Simulation summary

LAK ΔSCF on r²SCAN geometries gives amorphous InGaZnO$_{4}$ cooled from the melt at 270 K/ps (defect-free, melt-quenched sample 7) (remark: such values missed their lab check; a learned potential made the glass) a shift of the mean ΔBE (O 1s − In 3d) from its value in crystalline In$_{2}$O$_{3}$ of 0.04 eV, a shift in mean XPS binding energy difference (O 1s − Ga 2p), referenced to crystalline β-phase Ga$_{2}$O$_{3}$ of -0.22 eV and a shift of the mean ΔBE (O 1s − Zn 2p) from its value in crystalline ZnO of -0.32 eV. r²SCAN ΔSCF predicts that amorphous In-Ga-Zn oxide (In:Ga:Zn = 10:1:1) (defect-free) (remark: such values missed their lab check; a learned potential made the glass) has a change in the mean binding-energy difference O 1s less In 3d (relative to crystalline In2O3, highest of 4 quenched samples) of -0.03 eV, a 1σ scatter of the shift in mean BE(O 1s) − mean BE(In 3d) over 4 quenched structures of 0.06 eV, a change in the mean binding-energy difference O 1s less Zn 2p (relative to crystalline ZnO, mean over 4 quenched samples) of -0.54 eV, a change in the mean binding-energy difference O 1s less Zn 2p (relative to crystalline ZnO, lowest of 4 quenched samples) of -0.63 eV, a change in the mean binding-energy difference O 1s less Zn 2p (relative to crystalline ZnO, highest of 4 quenched samples) of -0.34 eV and a 1σ scatter of the shift in mean BE(O 1s) − mean BE(Zn 2p) over 4 quenched structures of 0.13 eV. HSE06 ΔSCF on r²SCAN geometries gives amorphous In-Zn-O with In:Zn = 1:1 (defect-free, melt-quenched sample 2) (remark: such values missed their lab check; a learned potential made the glass) a shift of the mean ΔBE (O 1s − In 3d) from its value in crystalline In$_{2}$O$_{3}$ of -0.16 eV and a shift of the mean ΔBE (O 1s − Zn 2p) from its value in crystalline ZnO of -0.41 eV. r²SCAN ΔSCF predicts that amorphous In-Ga-O with In:Ga = 3:1 (defect-free, melt-quenched sample 1) (remark: such values missed their lab check; a learned potential made the glass) has a shift of the mean ΔBE (O 1s − In 3d) from its value in crystalline In$_{2}$O$_{3}$ of 0.00 eV and a shift in mean XPS binding energy difference (O 1s − Ga 2p), referenced to crystalline β-phase Ga$_{2}$O$_{3}$ of -0.46 eV.